We ran GGA-PBEsol on hexagonal AgAl [P-6m2] (biaxially strained by +2.4% in the (0001) plane) and found that its lowest Γ-point phonon frequency excluding acoustic modes (imaginary reported as negative) is 139.1 cm^-1.
When cubic Ca3BaO [Pm-3m] is calculated with GGA-PBEsol, the lowest Γ-point phonon frequency excluding acoustic modes (imaginary reported as negative) is -175.0 cm^-1.
When tetragonal YCd4SbO4 [P4/mmm] (at p = 7.5 GPa) is calculated with GGA-PBE, the lowest Γ-point phonon frequency excluding acoustic modes (imaginary reported as negative) is 16.63 cm^-1.
We ran MACE-MPA-0 (machine-learned potential) on In3Ga2P4As [R3m] and found that its lowest Γ-point phonon frequency excluding acoustic modes (imaginary reported as negative) is 40.06 cm^-1.
When zinc-blende GaSb [F-43m] (-0.8% uniaxial strain along [001]) is calculated with GGA-PBEsol, the lowest Γ-point phonon frequency excluding acoustic modes (imaginary reported as negative) is 220.5 cm^-1.
We ran PET-OMat-S (machine-learned potential) on orthorhombic Zr3Ta3Ga4 [Amm2] and found that its lowest Γ-point phonon frequency excluding acoustic modes (imaginary reported as negative) is 88.50 cm^-1.
We ran PET-OMat-S (machine-learned potential) on monoclinic ZrPdTe2S2 [P2/m] and found that its lowest Γ-point phonon frequency excluding acoustic modes (imaginary reported as negative) is -69.25 cm^-1.
When monoclinic Pt4Ni4Ge3Si5 [Pm] is calculated with PET-OMat-S (machine-learned potential), the lowest Γ-point phonon frequency excluding acoustic modes (imaginary reported as negative) is 57.33 cm^-1.